DFT results

A slab cut parallel to the (0001) plane of Pt3Au2 (~12 Å thick ({111} of the parent cubic lattice), outermost Pt replaced by Cu) was studied in DFT (r2SCAN), where its vacuum work function equals 4.7 eV.

A neutral Se-on-Te antisite (site 1 of 3) in Pt3SSe2Te3 (space group Cm) (27-atom cell, from the pure elements) was studied in hybrid DFT (HSE06) (remark: doubtful: it includes the strain energy of another functional's geometry), where its energy of formation equals 0.0 eV.

Within PET-MAD-S 1.6 (machine-learned potential), orthorhombic CsAc2F7 (space group Cmmm) is found to have a lowest q = 0 optical phonon frequency ν_opt (minus sign if imaginary) of -48.01 1/cm.

Within DFT (r2SCAN), the (010) surface of monoclinic Y5ZrSb6 (space group C2/m) (d_slab = 12.8 Å) is found to have a surface energy per unit area of 1.1 J/m^2.

Within hybrid DFT (HSE06), the (10-10) surface of hexagonal CsMnBr3 (space group P63/mmc) (d_slab = 13.1 Å) (remark: not the ground state) is found to have a ⟨d_NN⟩ of 2.902 Å, a slab thickness between the outermost nuclei of 11.01 Å and a shortest nearest-neighbor distance of 2.667 Å.

Within HSE06+D3, monoclinic Sn3GeSSe7 (space group Cm) is found to have a volume of 25 Å³ per atom.

Within r2SCAN+SOC, a neutral silver-site vacancy (VAg) in hexagonal BaAg2Sn3 (space group P6/mmm) (36-atom supercell, referenced to the pure elements) is found to have an energy of formation of -0.1 eV.

Within DFT (r2SCAN), the (110) surface of tetragonal ZrTi2V2N5 (space group I4/mmm) (d_slab = 4.2 Å) is found to have a density of states N(E) averaged over approximately E_F ± 0.2 eV of 0.634 states/eV per atom.

Within DFT (r2SCAN), silver on the cadmium site (AgCd) (site 3 of 3) in monoclinic CdHgSeTe (space group Cm) (dopant: Ag, 16.7%) is found to have an a-axis lattice constant of 19.70 Å, a lattice parameter b of 4.471 Å, a unit-cell edge length c of 8.915 Å, an avg. dopant–NN distance (4 neighbors) of 2.734 Å and a volumetric strain based on volume per atom of -1.154 %.

trigonal NiAl5 (space group P-3m1) was studied in MEAM (force field), where its lowest q = 0 optical phonon frequency ν_opt (minus sign if imaginary) equals 76.52 1/cm.

Within DFT-PBEsol, hafnium on the molybdenum site (HfMo) (site 3 of 5) in tetragonal TaWMo14 (space group P4/mmm) (1 of 28 replaced) is found to have an energy of substitution of -0.5 eV.

Aluminum on the oxygen site (AlO) in CaC2-type BaO2 (1 of 32 replaced) was studied in SCAN+rVV10, where its net spin magnetisation per cell equals 0.998 Bohr magnetons and its maximum local spin moment equals 0.096 Bohr magnetons.

The (100) surface of tetragonal ZrTiCu (space group P4/nmm) (d_slab = 7.6 Å) was studied in DFT (LDA) (remark: doubtful: it includes the strain energy of another functional's geometry), where its surface energy per unit area equals 2.3 J/m^2.

Zr substituting for Ti (14-fold site) in Ti3Mo2Ni (space group P4/mmm) (8.33% Zr) was studied in DFT (r2SCAN), where its density of states N(E) averaged over approximately E_F ± 0.4 eV equals 1.055 states/eV per atom.

Within r2SCAN+rVV10, the (11-20) surface of rhombohedral In2AuCoSb2 (space group R-3m) (d_slab = 6.7 Å) is found to have a density of states N(E) averaged over approximately E_F ± 0.2 eV of 0.540 states/eV per atom.

Within DFT (LDA), HfZr3S8 (space group R-3m) is found to have a volume of 22 Å³ per atom.

A neutral tellurium interstitial (Te_i) in trigonal Cd5HgSeTe5 (space group P3m1) (36-site supercell) was studied in DFT-PBEsol, where its computed largest gap near E_F equals 0.250 eV and its computed HOMO-LUMO gap equals 0.250 eV.

hexagonal LiBa2CuP2 (space group P-6m2) was studied in DFT (r2SCAN), where its a-axis lattice constant equals 4.339 Å and its unit-cell edge length c equals 8.964 Å.

Within r2SCAN-L, a neutral oxygen-site vacancy (VO) (3-fold site) in tetragonal SrTa2Nb2O6 (space group P4/mmm) (33-site supercell) is found to have a density of states N(E) averaged over approximately E_F ± 0.4 eV of 0.266 states/eV per atom.

Within BLYP, the (0001) surface of RhAl3 (space group P63/mmc) (3.9 Å film) is found to have a computed bandgap energy of 0.0 eV.

tetragonal Ti2ZrCoRh2 (space group I4mm) was studied in DFT-PBEsol, where its mass density equals 8.460 g/cm³, its ⟨d_NN⟩ equals 2.601 Å, its a-axis lattice constant equals 4.215 Å, its unit-cell edge length c equals 19.97 Å, its mean bond length at the Co site for 4-fold coordination equals 2.539 Å and its mean bond length at the Rh site for 4-fold coordination equals 2.575 Å.

Within DFT (r2SCAN), the (10-10) surface of Pb2CdSTe2 (space group P-3m1) (11.3 Å film) is found to have a surface energy per unit area of 0.4 J/m^2.

Within DFT (r2SCAN), Hf7NbIn4 (space group Cm) is found to have a volume of 21 Å³ per atom.

Within TM, tetragonal TiMnFe2Ir2Al2 (space group P-4m2) is found to have a density of states N(E) averaged over approximately E_F ± 0.4 eV of 0.452 states/eV per atom, a spin polarization near E_F of 89.18 % and a maximum local spin moment of 2.785 Bohr magnetons.

Within PBEsol+DMFT, a neutral Fe-on-Al antisite in La2FeAlO6 (space group R-3) (40-atom cell) (remark: not the ground state) is found to have a largest paramagnetic-state d-shell local moment at long times of 4.676 Bohr magnetons and a maximum equal-time d-shell moment of 4.705 Bohr magnetons.

Within DFT (r2SCAN), the (110) surface of tetragonal Mg4Pd5Au (space group P4/mmm) (d_slab = 9.1 Å) (remark: doubtful) is found to have a density of states N(E) averaged over approximately E_F ± 0.2 eV of 0.356 states/eV per atom.

Within EAM (force field), hexagonal Ti2Ta (space group P6/mmm) (remark: without LO-TO splitting) is found to have an ω_max(Γ) of 282 1/cm.

A (001) film of RbNaMgO2 (about 9 Å thick (on the ordered crystal's own axes), with K for the outermost Rb) was studied in HSEsol+SOC, where its computed direct band gap equals 3.064 eV.

A neutral H interstitial in PtPd3In4 (space group R-3m) (32-atom cell) was studied in DFT (r2SCAN), where its density of states N(E) averaged over approximately E_F ± 0.4 eV equals 0.316 states/eV per atom.

Within PBE0-1/3, monoclinic Ga3AlAs2Sb2 (space group Pm) is found to have a computed largest gap near E_F of 1.509 eV and a computed HOMO-LUMO gap of 1.509 eV.

Within vdW-DF2, monoclinic BaSr2Zn (space group C2/m) is found to have a density of states N(E) averaged over approximately E_F ± 0.4 eV of 1.063 states/eV per atom.

monoclinic Mg3ZnSe3Te (space group Pm) was studied in hybrid DFT (HSE06), where its volume equals 27 Å³ per atom.